Formula & Space group & Functional & Electronic band gap at the r2SCAN+SOC level [eV] \\
\hline
NaAgS2O3·H2O & Pc & r²SCAN + spin-orbit coupling & 2.35 \\
C10H5FN2 & P-1 & r²SCAN + spin-orbit coupling & 2.43 \\